{"compound": "non-crystalline In–Ga–Zn oxide with [In]:[Ga]:[Zn] = 2:1:1", "system": "O atom (bonded to 3 In and 1 Zn; 2.69 Å from the defect) at interstitial H (charge -1; as a hydroxyl; nearest metals Zn at 2.6 Å, Ga at 2.7 Å, In at 2.7 Å, In at 2.7 Å and Zn at 3.1 Å)", "method": "HSE06 on r²SCAN geometries", "remark": "such values missed their lab check; a learned potential made the glass; it may ionize in a larger cell; metals trap two of the electrons, and in HSE06 such forms are almost never as stable as charge +1", "C_Q(¹⁷O) [MHz]": 2.19}